Computed values

Calculations on MoHf2Se4Te2 (P-6m2, #187) with rev-vdW-DF2 yield a mean atomic volume of 25.5 Å³/atom.
With HLE17, we obtain for BiNO2F6 (Cmmm, #65) (remark: doubtful) an effective mass of electrons of 8.04 mₑ.
With hybrid DFT (HSE06), we obtain for CoNiAlSi2 (P21/m) an average DOS within approximately ±0.4 eV of the Fermi level of 0.170 states/eV per atom.
Calculations on TaYGe (P4/nmm, #129) with DFT (PBEsol) yield a lowest zone-center optical phonon frequency (negative if imaginary) of 112.5 cm-1.
With DFT (r2SCAN), we obtain for Ti4CoCu8Al3 (P4/mmm) an average DOS within approximately ±0.4 eV of the Fermi level of 0.548 states/eV per atom, a spin polarisation in the vicinity of the Fermi level of 4.19 % and a largest local magnetic moment (spin contribution) of 1.806 Bohr magnetons.
Calculations on Hg2Mg3S4Se (R3m) (on the lattice of Pb2Mg3S4Se) with hybrid DFT (HSE06) yield a calculated energy band gap of 1.07 eV.
With SOGGA11, we obtain for cubic TaN an elastic stiffness coefficient c44 of 80.04 GPa, a polycrystalline Poisson's ratio ν (Hill average) of 0.320, a longitudinal acoustic velocity (polycrystalline average) of 5.957 km s⁻¹, a transverse elastic wave velocity in the polycrystal of 3.062 km s⁻¹ and a Debye temperature from elastic constants of 464.1 K.
Calculations on Ta2TiScO8 (P2, #3) with DFT (r2SCAN) yield a ⟨dNN⟩ (Ti site, 6-fold coordination) of 2.054 Å.